First-principles data

r²SCAN gives KAs(001) [P212121] (11.5 Å thick film) a surface formation energy of 0.23 J/m2. PBEsol predicts that Y2RuNi(110) [Fm-3m] (7.1 Å thick film) has a surface formation energy of 1.51 J/m2. HSE03 predicts that the (001) surface of YSc2Te4 [C2/m] (12.8 Å film) (remark: doubtful: it includes the strain energy of another functional's geometry) has a surface formation energy of 0.89 J/m2. AM05 gives La2NiGaSi2(100) [Imm2] (8.3 Å thick film) (remark: doubtful: it includes the strain energy of another functional's geometry) a surface formation energy of 1.39 J/m2. HSE06 predicts that the (10-10) surface of Cr3Fe3GeAs2 [P-62m] (15.3 Å film) (remark: doubtful: it includes the strain energy of another functional's geometry) has a surface formation energy of 0.61 J/m2. r²SCAN predicts that Sr4SbBr5(010) [C2/m] (9.2 Å thick film) has a surface formation energy of 0.42 J/m2. r²SCAN predicts that B8 magnesium telluride(11-20) (6.3 Å thick film) has a surface formation energy of 0.51 J/m2. r²SCAN gives La2AsSb(11-20) [P63/mmc] (6.6 Å thick film) a surface formation energy of 1.01 J/m2. LDA gives YAgAl4Ge2(10-10) [R-3m] (6.1 Å thick film) (remark: doubtful: it includes the strain energy of another functional's geometry) a surface formation energy of 1.37 J/m2. PBEsol predicts that BaCu2Sb2(100) [P4/nmm] (4.6 Å thick film) has a surface formation energy of 0.66 J/m2. HSE06 gives MgZn2-type LuRe2(10-10) (9.2 Å thick film) (remark: doubtful: it includes the strain energy of another functional's geometry) a surface formation energy of 2.40 J/m2. r2SCAN+D3(BJ) predicts that Cd2HgTe3(010) [Cc] (20.7 Å thick film) has a surface formation energy of 0.32 J/m2.